Simulation summary

Formula  Symmetry  System  Theory  Remark  Result
LaHCl2  P6_3/mmc  -  rVV10  -  a-axis length 4.068 angstrom; cell length c 12.69 angstrom; volumetric mass density 3.850 g/cm3; mean distance to the closest neighbouring atom 2.652 angstrom
Hf2TiCoV4Ge4  Amm2  -  PET-OMat-S (machine-learned potential)  -  lowest zone-center optical phonon frequency (negative if imaginary) 63.44 cm-1
LaY2Si6  R-3m  -  RPA@r2SCAN  doubtful: it includes the strain energy of another functional's geometry  formation enthalpy -0.50 eV atom⁻¹
ScGa2Al3  P-4m2  -  LDA (VWN)  -  DOS near EF (about ±0.2 eV) 0.478 states/eV per atom
Sc2S  P4/nmm  -  HSE03  -  calculated VBM–CBM gap 0.00 eV
Ca4SeTe3  Cmmm  -  GAM  -  formation enthalpy -1.31 eV atom⁻¹
Al5P4As  I-4m2  at 4 GPa  r²SCAN  -  atomic volume 20.1 Å³/atom
La2Pb2S3OCl2  Pm  -  HSE  -  formation enthalpy -1.87 eV atom⁻¹
ZrSeS4  P2/m  -  rVV10  -  effective mass of electrons 0.22 mₑ
orthorhombic PtGe  -  -  GGA-PBEsol  -  DOS near EF (about ±0.2 eV) 0.245 states/eV per atom
In2Al2PSb3  R3m  -3% biaxial strain in the (0001) plane  r²SCAN  -  DOS near EF (about ±0.2 eV) 0.032 states/eV per atom; strain-induced change in total energy 19.24 meV per atom; average in-plane normal stress (+ tensile, − compressive) -3.599 GPa
Cd2YSbO6  R3  -  GGA-PBEsol  -  atomic volume 13.1 Å³/atom
MgCdZnTeO6  R3  -  r²SCAN  -  volumetric mass density 6.267 g/cm3; mean distance to the closest neighbouring atom 1.982 angstrom; a-axis length 5.279 angstrom; cell length c 14.02 angstrom; avg. NN distance at the Te site (6 neighbors) 1.935 angstrom
ReAlGe  P4/nmm  on the lattice of ReAlSi  HSE  -  calculated VBM–CBM gap 0.77 eV
VFe4Pd  F-43m  -  r²SCAN  doubtful  atomic volume 12.9 Å³/atom
CrSn4  Im-3m  -  r²SCAN  -  lowest zone-center optical phonon frequency (negative if imaginary) 17.78 cm-1
V3Re  P4/mmm  -  GGA-PBEsol  -  DOS near EF (about ±0.2 eV) 0.803 states/eV per atom; average vF 4.985 10⁵ m/s
Mg2HgZnS4  R3m  -  PET-MAD-S 1.6+D3(BJ) (machine-learned potential)  -  lowest zone-center optical phonon frequency (negative if imaginary) 24.69 cm-1
Si3GeS4Se4  P1  -  GGA-PBEsol  -  effective mass of electrons 0.77 mₑ
Hf3Si2  P4/mbm  +0.5% biaxial strain in the (001) plane  HSE12s+SOC  -  DOS near EF (about ±0.2 eV) 0.531 states/eV per atom
Ba2Ni3Ga  Pmm2  -  HISS  -  lowest zone-center optical phonon frequency (negative if imaginary) 61.78 cm-1
KAgSe  P4/nmm  -  DD-r2SCANH  -  calculated VBM–CBM gap 1.90 eV
Nb3Fe  C2/m  -  r²SCAN  doubtful  atomic volume 16.4 Å³/atom
VMo2Mn  F-43m  -  r²SCAN  -  atomic volume 13.7 Å³/atom